compound & symmetry & functional & result \\
\hline
barium tungsten nitride BaWN$_{3}$ & P1 & r²SCAN with spin–orbit coupling & valence spin splitting 0.00 meV; valence spin splitting coefficient α 0.07 eV Å; conduction spin splitting 180 meV \\
FrSbF6 & R-3 & r²SCAN with spin–orbit coupling & valence spin splitting 0.00 meV; valence spin splitting coefficient α 0.00 eV Å; conduction spin splitting 0.00 meV; conduction spin splitting coefficient α 0.00 eV Å \\
ordered Sr$_{0.75}$Ca$_{0.25}$Se & P4/mmm & r²SCAN+rVV10 & electrons per atom (filled shells, Se 4p) 5.5; band centre from the valence band top (filled shells, Se 4p) -1.27 eV \\
SrCaMg2 & P4/mmm & r2SCAN meta-GGA & volume 34.1 Å³/atom \\
Sc2Fe2GeSiC & Cm & r2SCAN meta-GGA & resistivity times mean free path along worst axis 42.0 ×10⁻¹⁶ Ω m² \\
intermetallic Ba$_{2}$Sr$_{2}$Pd & P4/mmm & r2SCAN meta-GGA & mean Bader basin volume (Ba) 41.4 Å³; mean Bader basin volume (Sr) 59.5 Å³; mean Bader basin volume (Pd) 48.4 Å³ \\
Ni5AlAs2 & Immm & r2SCAN meta-GGA & absorption of a small sphere in water (400 to 700 nm) 21 μm²/μm³; absorption of a small sphere in water (700 to 1350 nm) 4.7 μm²/μm³ \\
nickel aluminum phosphide Ni$_{5}$AlP & P4/mmm & r2SCAN meta-GGA & unscreened plasma energy of free electrons 2.98 eV; least unscreened plasma energy over polarisations 2.79 eV; lowest plasmon 20.26 eV; plasmonic quality −ε1/ε2 at 633 nm 0.45; sunlight absorbed by an opaque piece 37 %; daylight through a 10 nm film 22 % \\
C1 N2 Ni1 & P6$_{3}$/mmc & r2SCAN meta-GGA & hole mass (in the ab plane) 3.1 m_e; hole mass (along c) 0.35 m_e \\
Ca2MgBi2 & P21/c & r²SCAN+rVV10 & nearest neighbours (Mg–Bi) 2.82 Å; nearest neighbours (Ca–Bi) 3.20 Å \\
Ba5LaO6 & C2/m & r2SCAN meta-GGA & elastic constant (C46) 2.2 GPa \\
rubidium palladium oxide Rb$_{4}$PdO$_{2}$ & R-3m & r²SCAN+rVV10 & volume 23.9 Å³/atom \\